Simulation summary

Task: estimate the LDA result for TiNiSb (P4/nmm, No. 129).
Answer: calculated band gap 0.00 eV

Task: estimate the PBEsol result for LiIn2SbTe2 (I-4m2, No. 119) (under biaxial strain of +0.75% in the (110) plane).
Answer: lowest optical phonon at the zone centre (negative if imaginary) 35.90 cm⁻¹

Task: estimate the LDA result for Ca2BiBr (R-3m, No. 166) ([0001] axis strained uniaxially by -1%).
Answer: energy relative to the unstrained cell 0.281 meV/atom and uniaxial stress, positive in tension -0.288 GPa

Task: estimate the r²SCAN result for Cu2TlAlS3Se (P1).
Answer: volume 21.0 Å³ per atom